tetragonal Ni2PdPt2Fe5 (No. 123), +2.4% biaxial strain parallel to (100), zero out-of-plane strain; r2SCAN; net magnetization: 1.76 Bohr magnetons per atom
hexagonal ZnNi6Ge (No. 187), in the Ni6ZnSn lattice; PBEsol; D(E) averaged from about 0.2 eV below to about 0.2 eV above E_F: 1.111 states/eV per atom; spin polarization ratio near the Fermi energy: -41.51 %; largest atomic spin magnetic moment: 0.197 μB
orthorhombic Cu2Y2Ge (No. 65); BEEF-vdW; cell volume per atom: 20.1 Å³/atom
monoclinic Pd5Pt2 (No. 12), (001) in-plane biaxial strain of +2%; WC; D(E) averaged from about 0.2 eV below to about 0.2 eV above E_F: 2.013 states/eV per atom
triclinic C7H11NO5 (No. 2), +2% strain along [010], no Poisson relaxation; LDA; calculated minimum direct band gap: 2.712 eV
trigonal ordered Ga0.5Al0.5P0.25As0.75 (No. 156), uniaxially strained by -1% along [0001]; PBEsol; harmonic mean of the directional hole effective masses: 0.201 m_e; total energy per atom referenced to zero strain: 0.999 meV atom⁻¹; uniaxial stress (tension positive): -1.449 GPa
rhombohedral GaTlF6 (No. 148), (0001) in-plane biaxial strain of -1.5%; G0W0+BSE; binding energy E_b of the lowest-energy direct exciton: 1.046 eV; lowest optically allowed excitonic transition energy: 6.060 eV; refractive index n at 589 nm with electron-hole interaction: 1.566
tetragonal YBaSe2H (No. 123); PBEsol; elastic-constant Debye temperature T_D: 277.7 K
monoclinic CoIrMo (No. 11); PBEsol; lowest Γ-point phonon frequency excluding acoustic modes (imaginary reported as negative): 144.3 cm^-1
hexagonal TaNb5 (No. 189); PET-OMAD-S (machine-learned potential); formation energy: 0.31 eV atom⁻¹
Ni2GeO4 (Fd-3m), at 7.5 GPa; mBEEF; largest atomic spin magnetic moment: 1.663 μB; median optical transition energy E_med: 8.183 eV [experiment: Ni2GeO4 (cubic, Fd-3m) at ambient pressure: ordered moment = 2.2 μB (for Ni, 4.2 K)]
MgCu2-type Al2Pu; MACE-MPA-0 (machine-learned potential) (remark: not the ground state); lowest Γ-point phonon frequency excluding acoustic modes (imaginary reported as negative): 61.81 cm^-1
monoclinic Bi4Ta3Hf2 (No. 8), in the Hf2Ta3Sb4 lattice; r²SCAN-L; D(E) averaged from about 0.2 eV below to about 0.2 eV above E_F: 0.580 states/eV per atom
orthorhombic ordered Ba0.5Ca0.5TiO3 (No. 38), (010) in-plane biaxial strain of -3%; r2SCAN; calculated band gap: 2.46 eV
monoclinic C4H10 (No. 14), at 1 GPa; HSE06+D3; calculated minimum direct band gap: 8.773 eV
tetragonal Cu2BaP2 (No. 129), (001) in-plane biaxial strain of +1.5%; MS-B86bl; calculated band gap: 0.00 eV
trigonal ZnMnPbF6 (No. 149); WC; largest atomic spin magnetic moment: 4.438 μB; magnetocrystalline anisotropy energy E_MCA (positive favors an easy axis): -0.008 meV atom⁻¹; magnetocrystalline anisotropy energy per unit volume (positive values favor an easy axis): -0.084 MJ/m³; orbital moment of the most magnetic element: 0.004 μB
tetragonal UNa2F8 (No. 139), (001) in-plane biaxial strain of +1.2%; r2SCAN; cell volume per atom: 14.7 Å³/atom
Li2SnGeS4 (Cm), -0.5% biaxial strain in the (100) plane; LDA; calculated minimum direct band gap: 2.025 eV
cubic SiC2N4 (No. 224), (001) in-plane biaxial strain of +2%; HSE06 (remark: doubtful); average electron effective mass: 1.39 m_e
CsYS2 (P63/mmc); HSE06; calculated minimum direct band gap: 3.820 eV
Cs2MnF6 (P-3m1), +2% biaxial strain in the (0001) plane, other dimensions held; r2SCAN; average electron effective mass: 5.27 m_e
ZrMnPt2 (Pmmm), +1% biaxial strain in the (001) plane, other dimensions held; PET-OMat-S (machine-learned potential) (remark: not the ground state); total energy per atom referenced to zero strain: 2.594 meV atom⁻¹; mean biaxial stress (tension positive): 2.589 GPa
tetragonal Hf2GaRbO6 (No. 123), at 2.5 GPa; r2SCAN; cell volume per atom: 14.2 Å³/atom